Simulation summary

SrCu2O3 (Cmmm), (100) surface, 3.9 Å film | DFT (PBEsol) | E_surf: 0.99 J/m^2
aluminum indium gallium arsenide (Al5In3Ga2As10) (Pm) | r2SCAN meta-GGA | cell volume per atom: 24.4 Å3/atom
hafnium titanium nitride (HfTiN2) (P4/nmm), (100) facet, 4.7-Å-thick slab | DFT (PBE) | work function Φ: 3.50 eV
Ga2AsP (P-4m2), neutral P-on-As antisite, 32-atom cell | DFT (PBE) | calculated largest spacing between adjacent energy levels near the Fermi level: 0.831 eV | calculated E_gap (HOMO-LUMO): 0.831 eV [experimental value: undoped GaP0.5As0.5 (alloy, F-43m): band gap 2.05 eV]
GeSiO4 (P21/c), neutral vacancy on the Si sublattice (V_Si), 36-atom supercell | DFT (PBE) (remark: doubtful: the moment doesn't fit the electron count, so bands are partly filled on this k-mesh) | total magnetization of the cell: 3.604 Bohr magnetons | max. atomic spin moment ms: 0.492 Bohr magnetons
cadmium mercury zinc telluride (CdHgZnTe3) (Imm2), (100) facet, 6.7-Å-thick slab | r2SCAN meta-GGA | mean NN distance: 2.713 Å | separation of the film's two opposite outermost atomic planes: 5.062 Å | shortest nearest-neighbor distance: 2.607 Å
cubic diamond (carbon), (111) facet, hydrogen-terminated film, 6.2 Å thick | DFT-LDA | γ (relative to bulk and molecular H2): -1.060 J/m^2
hexagonal iron telluride, neutral vacancy on the Te sublattice (V_Te), 32-atom supercell | DFT (PBE) | DOS within ~0.4 eV of EF: 1.045 states/eV per atom | electron spin polarization in an energy window around EF: -40.21 % | total magnetization of the cell: 33.13 Bohr magnetons | max. atomic spin moment ms: 2.195 Bohr magnetons
SnGeSTe (R3m), P substituting for Te, 1 in 7 | DFT (PBEsol) | calculated largest spacing between adjacent energy levels near the Fermi level: 0.252 eV | calculated E_gap (HOMO-LUMO): 0.000 eV
Hf3Zr2Sn intermetallic (Pmm2) | r2SCAN meta-GGA | DOS within ~0.4 eV of EF: 0.831 states/eV per atom
Sn3Ge3Si4 (R3m), P-on-Si substitution (P_Si) (site 1 of 4), with 25% phosphorus | r2SCAN meta-GGA (remark: doubtful) | DOS within ~0.4 eV of EF: 0.256 states/eV per atom
HfZrTi2NbN5 (Imm2) | r2SCAN meta-GGA | formation energy per atom: -1.80 eV/atom
Fe2CoNi2 intermetallic (I4/mmm) | DFT (PBEsol) | unit-cell edge length a: 2.465 Å | c-axis lattice parameter: 17.54 Å
Sr2NiWO6 (I4/m), Mo substituting for W, 1 in 4 | DFT (PBEsol) | unit-cell edge length a: 5.512 Å | c-axis lattice parameter: 7.905 Å | avg. dopant–NN distance (6 neighbors): 1.918 Å | lattice volume change on a per-atom basis: -0.283 %
HfZrBr4Cl4 (P2) | PET-OMAD-S+D3(BJ) (machine-learned potential) | formation energy per atom: -1.78 eV/atom
epsilon-Ti2N (P42/mnm), neutral Ti vacancy, 24-atom cell | DFT (PBEsol) | DOS within ~0.4 eV of EF: 0.612 states/eV per atom
barium tin titanium oxide (Ba3SnTi2O9) (Cmm2), neutral vacancy on the Ba sublattice (V_Ba) (site 2 of 2), supercell size: 30 atoms, reference: pure elements | DFT (PBEsol) (remark: doubtful) | formation energy: 9.09 eV
Ti2HfCN2 (Immm) | PET-OMat-S (machine-learned potential) | formation energy per atom: -1.51 eV/atom
Cd6TeSSe4 (Cm) | Stillinger-Weber (force field) | cell volume per atom: 28.2 Å3/atom
chromium manganese oxide (Cr2MnO4) (I41/amd), Bi-on-Mn substitution (Bi_Mn), 1 out of 4 | DFT (PBEsol) (remark: doubtful) | substitution energy: 3.14 eV
NbV5Sn2 intermetallic (P-4m2) | PET-MAD-S 1.6 (machine-learned potential) | bulk modulus B0: 152 GPa
iron cobalt boride (FeCoB2) (Pmn21), (100) facet, 6.0-Å-thick slab | WC (remark: doubtful: it includes the strain energy of another functional's geometry) | E_surf: 3.48 J/m^2
SiGe (P3m1), As-on-Ge substitution (As_Ge) (site 2 of 6), 1 out of 18 | DFT-LDA | unit-cell edge length a: 3.882 Å | c-axis lattice parameter: 19.19 Å | avg. dopant–NN distance (4 neighbors): 2.416 Å | lattice volume change on a per-atom basis: 0.224 %
scandium tantalum gallium arsenide (Sc2Ta2GaAs) (F222), neutral vacancy on the As sublattice (V_As), 36-atom supercell | DFT (PBE) | mean outward relaxation of the nearest neighbours around the defect: -0.035 Å | max. displacement of host atoms: 0.083 Å
C54 titanium disilicide (Fddd), (001) facet, 8.6-Å-thick slab | DFT-LDA | E_surf: 2.28 J/m^2
HfNb2CN2 (P-3m1), Na-on-Hf substitution (Na_Hf), 1 out of 4 | optB86b-vdW (remark: doubtful: it includes the strain energy of another functional's geometry) | substitution energy: 1.53 eV
zinc monoarsenide (ZnAs) (Pbca), (001) facet, 3.8-Å-thick slab | DFT (PBE) | CBM depth below vacuum: 3.62 eV
W2MoTeO12 (P1) | DFT (PBE) | cell volume per atom: 13.8 Å3/atom
orthorhombic osmium diboride, Mn-on-Os substitution (Mn_Os), 1 out of 8 | r2SCAN meta-GGA | DOS within ~0.4 eV of EF: 0.210 states/eV per atom
Pb3SnSe4 (R-3m), Ga substituting for Pb (site 2 of 2), 1 in 12 | DFT-LDA | calculated E_gap (HOMO-LUMO): 0.000 eV
Ge3Si6C (Cm) | PET-OMat-S (machine-learned potential) | Voigt–Reuss–Hill shear modulus: 61.48 GPa | aggregate Young's modulus Y (VRH): 149.4 GPa | Poisson's ratio (Hill): 0.215 | empirical Vickers hardness estimate: 9.284 GPa | longitudinal sound velocity vl (polycrystalline): 6.996 km/s | vt (polycrystal): 4.217 km/s
In2Al3P4As (R3m), (11-20) facet, 4.0-Å-thick slab | r2SCAN meta-GGA | CBM depth below vacuum: 3.63 eV